At the LAK level, a (1 0 0)-oriented Ru2GeSi surface (P2_1) (film thickness 9.5 Å) shows a work function of 4.5 eV. According to DFT (PBEsol), V4Fe4Ir5 (I4/m) has a second-order elastic constant C33 of 410.3 GPa, a second-order elastic constant C44 of 192.2 GPa, an isotropic Poisson ratio (VRH) of 0.284, a longitudinal wave velocity of the polycrystalline aggregate of 5.926 km/s, a transverse acoustic velocity vT in polycrystalline form of 3.257 km/s and an elastic Debye temperature θD of 465.3 K. At the AM05 level, substitutional S on the P site (site 3 of 3) in Al2InP3 (Cc) (site fraction 1/24) (remark: doubtful: it includes the strain energy of another functional's geometry) shows an energy of substitution of 0.3 eV. According to HSEsol, the (110) surface of FeCo2Pt (P4mm) (3.7 Å film) (remark: doubtful: the cells may be in different spin or electronic states, so their differences needn't come from the stated change) has a net spin moment of 2.0 μB/atom. At the AM05 level, Bi2KSbO6 (R3) shows a theoretical largest energy gap near the Fermi level of 2.732 eV and a theoretical ε(lowest unoccupied) − ε(highest occupied) of 2.732 eV. At the DFT (PBEsol) level, substitutional Be on the Li site in LiB6C (Amm2) (site fraction 1/8) (remark: doubtful) shows a net spin magnetisation per cell of 0.111 Bohr magnetons and a max. atomic spin moment ms of 0.013 Bohr magnetons. At the hybrid DFT (HSE06) level, substitutional In on the Cu site in SnCu3 (P6_3/mmc) (site fraction 1/18) shows a density of electronic states g(E) within roughly 0.4 eV on either side of the Fermi level of 0.194 states/eV per atom. According to hybrid DFT (HSE06), a (11-20)-oriented ScLuY2O6 surface (P-6m2) (film thickness 7.2 Å) has a specific surface energy of 1.2 J m-2.